According to LDA (VWN), hexagonal AuKTe (P6_3/mmc) has a calculated Eg of 0.00 eV.
At the GGA-PBEsol level, rock-salt PbSe (Fm-3m) (+2.25% biaxial strain in the (001) plane, other dimensions held) shows a calculated Eg of 0.30 eV. Experimentally, unstrained PbSe (Fm-3m) has a band gap of 0.27 eV (approximate).
At the GW (G0W0 from PBE) level, aluminium arsenide (AlAs) (uniaxial strain ε = -1.6% along [001]) shows a calculated Eg of 1.87 eV. Experiment gives unstrained AlAs (cubic, F-43m) a band gap of 2.16 eV (indirect).
At the vdW-DF2 level, trigonal AgPt2Ru (P3m1) shows a calculated Eg of 0.00 eV.
According to PBE0, rhombohedral Te2TlY (R-3m) (fixed TlSbTe2 cell) has a calculated Eg of 1.24 eV.
At the GLLB-SC level, trigonal MgSSeZn (P3m1) (ε_biax = -1% in the (0001) plane) shows a calculated Eg of 3.18 eV.
At the r²SCAN level, tetragonal As2In3N (I-4m2) shows a calculated Eg of 0.00 eV.
At the AM05 level, zinc monoxide (ZnO) (ε_biax = +2% in the (0001) plane) shows a calculated Eg of 0.81 eV. In the lab, unstrained ZnO (P63mc) shows a band gap of 3.2 eV (bulk).
According to HSE, cubic trilithium antimonide (Li3Sb) (Fm-3m) has a calculated Eg of 1.17 eV. Measurements on it find a band gap of 1.25 eV (β).
According to PBE0@PBE, CaMg2Sb2 (P-3m1) (-1.5% biaxial strain in the (0001) plane, other dimensions held) has a calculated Eg of 2.09 eV.
At the HSE06@PBE level, tetragonal N2Sr2Zn (I4/mmm) (ε_biax = +0.75% in the (001) plane) shows a calculated Eg of 1.76 eV.
At the GGA-PBEsol level, cubic GePdRu (F-43m) shows a calculated Eg of 0.00 eV.